First-principles data

Crystal	Symmetry	Case	Theory	Remark	Result
SnZnSSe	P3m1	sheet, 2 layers	rVV10	-	energy of cleavage 0.37 J/m²
PtIn	Pm-3m	-	DFT-HSE06	-	theoretical band gap 0.00 eV
MgCuZn2Se4	I-42m	(100) surface, 11.2 Å film	DFT-HSE06	-	theoretical band gap 2.13 eV
ordered InAs0.25Sb0.75	Pm, No. 6	neutral missing As atom (v_As), 32-atom host supercell, chemical potentials taken from the elemental phases	BEEF-vdW	doubtful: it includes the strain energy of another functional's geometry	defect formation energy 1.68 eV
AuSnSbTe3	P2_1/m, No. 11	(010) surface, film thickness 8.6 Å	WC	-	ionization potential 4.69 eV
Al6P2As3Sb	P3m1, No. 156	neutral P on the Sb site (P_Sb), 48-atom host supercell, chemical potentials taken from the elemental phases	MS2	doubtful: it includes the strain energy of another functional's geometry	defect formation energy -1.38 eV
Zn4SbPN6	Cm	-	DFT-HSE06	-	me* 0.25 mₑ
Cs2BaCd2Se4	C2/m, No. 12	(010) surface, film thickness 6.7 Å	DFT-HSE06	-	theoretical band gap 1.25 eV
Mn3Cr3Fe5Si5	R3m, No. 160	-	MACE-MPA-0 (machine-learned potential)	-	arithmetic mean of the Voigt and Reuss shear moduli 95.65 GPa; VRH Young's modulus 243.6 GPa; Γ-point frequency of the computational cell's topmost phonon branch 376.3 cm⁻¹; enthalpy of mixing ΔH_mix from the Pm-3m end members Mn3Fe8Si5 and Mn3Cr8Si5 -21.55 meV atom⁻¹; VRH Poisson's ratio 0.273; longitudinal sound speed in the polycrystalline material 6.671 km/s
CdSn3Se4	P4/mmm, No. 123	Bi dopant on a Sn site (Bi_Sn) (site 2 of 2), 1 out of 12	AM05	-	mean density of states in a window of roughly ±0.4 eV centred on EF 0.170 states/eV per atom
NiO2	P63mc	sheet, 1 layer	r2SCAN+rVV10	-	electron affinity χ 6.92 eV
NbCl3I	C2/m, No. 12	Te dopant on a Cl site (Te_Cl) (2-fold site), 1 out of 18	DFT (LDA)	-	total spin moment ms of the cell 0.998 μ_B; largest on-site spin moment 0.330 μ_B
Be2Cu4SiGeSe8	Imm2, No. 44	-	optPBE-vdW	-	volume 21.1 A^3/atom
K2Na2HgAs2	R-3m, No. 166	(0001) surface, film thickness 9.4 Å	DFT-r2SCAN	-	ionization potential 2.07 eV
CoPt3	Pmmm	(110) surface, 6.6 Å film	DFT-r2SCAN	-	mean distance to the closest neighbouring atom 2.657 angstrom; distance between the top and bottom atomic planes of the slab 4.557 angstrom; minimum distance between any two atoms 2.593 angstrom
Lu2GeSiO7	Cm, No. 8	neutral missing Lu atom (v_Lu), 33-atom host supercell, chemical potentials taken from the elemental phases	MACE-MPA-0 (machine-learned potential)	-	defect formation energy 14.15 eV
Cs5CuSb2	R-3m, No. 166	(11-20) surface, film thickness 9.5 Å	DFT (LDA)	doubtful: it includes the strain energy of another functional's geometry	surface formation energy 0.39 J/m²
Rh3Sn4	R-3m, No. 166	(11-20) surface, film thickness 10.2 Å	DFT-HSE06	-	mean density of states in a window of roughly ±0.2 eV centred on EF 0.414 states/eV per atom
Sr2Rh4PdSb3	P-4m2, No. 115	neutral missing Sb atom (v_Sb) (4-fold site), calculated in a cell of 30 atoms	N12	-	mean density of states in a window of roughly ±0.4 eV centred on EF 0.693 states/eV per atom
Sr2AgCuBiAs	Cm, No. 8	-	DFT-r2SCAN	-	density ρ 6.607 g cm⁻³; mean distance to the closest neighbouring atom 2.817 angstrom; lattice constant a 19.07 angstrom; b-axis lattice constant 4.582 angstrom; c 7.985 angstrom; conventional unit cell angle β 114.7 °
Ba2Au4Ga3Sb	C222, No. 21	La dopant on a Ba site (La_Ba), 1 out of 6	TM	doubtful: it includes the strain energy of another functional's geometry	energy of substitution -0.36 eV
Ba2Ag4InSn3	P-4m2, No. 115	-	DFT-HSE06	-	mean density of states in a window of roughly ±0.4 eV centred on EF 0.436 states/eV per atom
ordered Ga0.4Al0.6P	Cm, No. 8	-	DFT-r2SCAN	-	median of the energy distribution of optical transitions 5.109 eV
L12 PuAl3	-	neutral native Al interstitial (Al_i), Pu-rich limit, 32-atom supercell	PET-OMat-S (machine-learned potential)	-	defect formation energy 0.03 eV